Computed values

SrLaCrO4 (I4mm, no. 107)
functional: r²SCAN+U
average net Bader charge per Sr atom: 1.58 e
average net Bader charge per La atom: 2.09 e
average net Bader charge per Cr atom: 1.84 e
average net Bader charge per O atom: -1.38 e

Ca4RhPd (C2/c, no. 15)
functional: r²SCAN
formation enthalpy: -0.45 eV atom⁻¹

SrAg2GaS4 (I-42m)
functional: r²SCAN
imaginary part of the dielectric constant due to interband transitions at 0.5 eV: 8.8
imaginary part of the dielectric constant due to interband transitions at 0.75 eV: 11
imaginary part of the dielectric constant due to interband transitions at 1 eV: 3.0
imaginary part of the dielectric constant due to interband transitions at 1.25 eV: 1.2
imaginary part of the dielectric constant due to interband transitions at 1.5 eV: 1.5
imaginary part of the dielectric constant due to interband transitions at 2 eV: 2.2

Rh2ZrSi (Cmcm, no. 63)
functional: r²SCAN
electric field gradient Vzz at Si: 0.57 ×10²¹ V/m²
EFG asymmetry (Si): 0.78

Rb3Na2IrO6 (C2/m)
functional: r²SCAN
closest Ir–O contact distance: 1.92 angstrom
closest Na–O contact distance: 2.43 angstrom
closest Rb–O contact distance: 2.69 angstrom

Mn5Co2 (R-3m, no. 166)
functional: r²SCAN
3d-projected electron count per Mn site in the occupied bands: 5.7
DOS-weighted average of E − EF over occupied Mn 3d states: -2.98 eV
3d-projected electron count per Co site in the occupied bands: 7.9
DOS-weighted average of E − EF over occupied Co 3d states: -2.07 eV

Sc2TiSnC (P4/mmm, no. 123)
functional: r²SCAN
electric field gradient Vzz at Sc: -9.79 ×10²¹ V/m²
EFG asymmetry (Sc): 0.10
Sc NQCC (absolute value): 52.1 MHz
highest Sc NQR frequency: 11.1 MHz
electric field gradient Vzz at Ti: -13.0 ×10²¹ V/m²
EFG asymmetry (Ti): 0.00

WPt2Zn (P4/mmm, no. 123)
functional: r²SCAN
average net Bader charge per W atom: 0.97 e
average net Bader charge per Pt atom: -0.76 e
average net Bader charge per Zn atom: 0.55 e

WO3N2H4 (P3_221, no. 154)
functional: r²SCAN+U+rVV10
me*: 2.00 m0

Ba3GdLuS6 (R-3c, no. 167), 155Gd Mössbauer parameters
functional: r²SCAN+rVV10
isomer shift δ at the Gd site referred to a source embedded in SmPd3: 0.52 mm/s
e²qQ for Gd: -7.89 mm/s
electric field gradient Vzz at Gd: -17.9 ×10²¹ V/m²
EFG asymmetry (Gd): 0.00

BaZnB2O5 (C2, no. 5)
functional: r²SCAN
average Bader volume of Ba: 23.8 Å³
average Bader volume of Zn: 11.6 Å³
average Bader volume of B: 1.7 Å³
average Bader volume of O: 15.9 Å³

C12H10CoN6O6 (P21/c)
functional: r²SCAN+rVV10
average net Bader charge per Co atom: 1.43 e
average net Bader charge per C atom: 0.73 e
average net Bader charge per O atom: -1.25 e
average net Bader charge per N atom: -0.99 e
average net Bader charge per H atom: 0.33 e